Calculated properties

## amorphous phase of InGaZnO₄ (3 K/ps quench), In atom (with a share of the trapped electrons; neighbours O at 2.10, 2.16 and 2.29 Å; nearest metal Ga at 2.80 Å; 1.72 Å from the defect) at an O vacancy holding one H (charge -1; as H on metal; the missing O was bonded to 1 In, 1 Ga and 1 Zn; nearest metals In at 1.7 Å, Ga at 1.8 Å, Zn at 2.1 Å, Zn at 2.8 Å and Ga at 3.1 Å)
r2SCAN results
remark: not checked against measurements; a learned potential made the glass; metals trap two of the electrons, and in HSE06 such forms are almost never as stable as charge +1; without the cell's charged background, about 0.2 eV higher per unit of positive charge; with the core hole its sign may differ
initial-state In 1s core-level shift (CLS) from the mean In binding energy in the defect-free film: 0.49 eV
defect-induced initial-state shift in the In 1s binding energy of the same atom: 0.05 eV

## (101) surface of α-cristobalite SiO₂ with 4.9 Q³ silanols per nm², reaction O-H* + AlHMe2 → O-AlMe2* + H2 (first ligand exchange), lateral cell size 1.63 nm²
r2SCAN+rVV10 results
highest occupied orbital energy E_HOMO of the reacted slab (vacuum level at zero, any gaseous product desorbed): -6.48 eV
E_LUMO of the reacted slab vs. vacuum (any gas-phase product removed): -1.65 eV
net change over the step in the simulation cell's out-of-plane dipole (positive outwards, initial surface to final surface, any gas-phase product removed): 0.01 e Å

## Co(CO)₃(NO) on amorphous Al₂O₃ with 7.2 OH/nm², 0.90 intact molecules per nm²
HSE06-D3//r2SCAN+rVV10 results
remark: not checked against measurements; one small patch, and a learned potential made the glass; the surface is metastable, as it has a lower form
electronic adsorption energy ΔE_ads, exothermic negative: -0.71 eV

## V,N-codoped monoclinic HfO₂ (P21/c) with V on 3.12% of cation sites and N on 1.56% of anion sites, cell and ions relaxed to zero stress, single Hf₃₁VO₆₃N SQS cell
r2SCAN results
remark: not checked against measurements
ΔE relative to the polar Pca2_1 phase: -61.6 meV per formula unit

## transition state of the gas-phase abstraction MoO2(acac)2 + H → MoO2(CH3C(O)CHC(CH2)O)(acac) + H2, doublet path; acac: acetylacetonate
ωB97X-D3(BJ) results
imaginary-mode wavenumber (magnitude): 1463 1/cm
Hirshfeld partial charge summed over the first reactant's atoms: -0.01 e
spin density summed over the first reactant's atoms: 0.56

## reaction Ir(hfac)(CO)2* → Ir(hfac)(CO)* + CO* on Ir(111), hfac: hexafluoroacetylacetonate
rev-vdW-DF2 results
remark: this method missed its lab check
forward barrier Ea,fwd, referenced to the adsorbed reactant: 0.32 eV
Ea,app (from the gas-phase reactant): -2.53 eV

## β-Ga2O3 (C2/m), interstitial C, net spin 0 μB at charge +2 and 1 μB at charge +1
r2SCAN results
remark: one charge is never the lowest (negative U); the host also self-traps holes; from an extrapolated curve; such barriers missed their lab check, and real ones can be far lower
Marcus-theory energy barrier to hole capture, initial charge +1: 0.43 eV

## a shorted capacitor of tetragonal (P4mm) KNbO3 (001) between Pd(001) electrodes, 17 cation planes thick, ending in NbO2, fcc Pd strained to fit the film, abrupt single-domain model
spin-polarized r2SCAN+rVV10 on geometries relaxed without spin results
remark: the same calculation in r2SCAN+rVV10 missed its lab check; sensitive to the k-mesh; carriers spilled into the film in r2SCAN+rVV10, so barriers and fields reflect a pinned band edge, not the interface; includes any change in the interface's bonding
ferroelectric modulation of the electron barrier height (polarisation away from minus towards the electrode): 0.33 eV

## diamond cubic Si (Fd-3m), Nb on Si's site, net spin 1 μB at charge 0 and 2 μB at charge -1
r2SCAN results
ΔQ in the one-dimensional configuration coordinate diagram (0/-1): 0.61 amu^½ Å
largest atomic displacement between the 0 and -1 charge states: 0.02 Å

## amorphous Ga-Zn oxide (Ga:Zn = 1:2), Ga atom (with a share of the trapped electrons; neighbours O at 1.91, 1.98, 2.05 and 2.27 Å; nearest metal Ga at 2.56 Å; 1.57 Å from the defect) at an O vacancy (charge 0; the missing O was bonded to 2 Ga and 1 Zn; nearest metals Ga at 1.6 Å, Ga at 1.6 Å, Zn at 2.9 Å, Zn at 3.4 Å and Zn at 3.4 Å)
r2SCAN ΔSCF results
remark: not checked against measurements; a learned potential made the glass; includes a lasting rearrangement of the glass
ΔBE(Ga 2p) relative to the Ga mean in the defect-free film: 0.07 eV

## Ru(0001) surface with a 1/4 ML p(2×2) oxygen adlayer in hcp hollow sites, surface O atom (bonded to 2 Ru, and to Si of the adsorbate; 0.5 Å above the adsorbate-free surface's top heavy atom) beside reacted SiMe2Cl2 (split into C2H6ClSi (on O and Ru) and Cl (on Ru)), coverage 0.99 × 10¹⁴ cm⁻²
r2SCAN+rVV10 results
remark: other products may be lower
shortest O–Ru bond length: 2.14 Å
largest bond length d(O–Ru): 2.15 Å
surface–adsorbate O–Si bond length: 1.62 Å

## clean (001) surface of C54-type TiSi₂, reaction Hf(NMe2)4 → C8H23HfN4* + H* (by C-H scission; Hf(NMe2)4 = tetrakis(dimethylamido)hafnium) at a full inhibitor layer of aniline (bound by aniline → C6H6N* + H*; 4.5 per nm²), less one molecule per cell,, slab cell with a surface area of 1.57 nm²
r2SCAN+rVV10 results
remark: other bonds change too; the inhibitors move aside, over an unknown barrier; the slab has a lower form
Bader charge of the reacting Ti atom at the transition state: 1.40 e
Bader charge of the reacting Si atom at the transition state: -0.52 e
Bader charge of the reacting C atom at the transition state: 0.67 e
Bader charge of the reacting H atom at the transition state: -0.39 e

## cyclo[C(CH₂CH₃)(O)CHCHCHCHCH](ads) → CH₃CH₂C(O)CHCHCHCHCH(ads) on Mo(110)
optB88-vdW//rev-vdW-DF2 results
remark: not checked against measurements
ΔEr (each adsorbed species calculated separately): -0.41 eV

## gaseous LuI, name: lutetium monoiodide
ωB97X-D3(BJ) results
Lu–I separation: 2.698 Å

## initially bare Al(111), after adsorbing 7.3 O per nm², reaction O(g) → O(surface), 0.83 nm² cell
r2SCAN+rVV10 results
remark: this method missed its lab check
ΔEr averaged over coverage from 0 to this value: -7.72 eV

## gaseous ScF2⁻, singlet, anion of: scandium difluoride
ωB97X-D3(BJ) results
Hirshfeld charge q(Sc): -0.23 e
Hirshfeld charge per F atom: -0.39 e